Calculated properties

| formula | symmetry | case | theory | work function [eV] |
|---|---|---|---|---|
| NaW2O4I4Cl | Cc | (100) surface | r²SCAN+rVV10 | 5.4 |
| LaCuSnTe | P4/nmm | (101) surface | DFT-PBEsol | 3.9 |
| Se4Ti3 | P6_3/m | (21-30) surface plane | DFT-r2SCAN | 4.7 |
| HgHoSc | Pnma | (201) surface plane | DFT-PBEsol | 3.4 |
| Zr9S2 | P21/c | (010) surface | DFT-r2SCAN | 3.4 |
| Nb2Ni | Fmmm | (111) surface plane, spin-paired calculation | DFT-r2SCAN | 4.3 |
| In3Ni2Sc3 | P-62m | (10-10) surface plane, spin-paired calculation | DFT-r2SCAN | 4.0 |
| Co6Ni9Ga | R-3m | (40-41) surface | DFT-r2SCAN | 4.9 |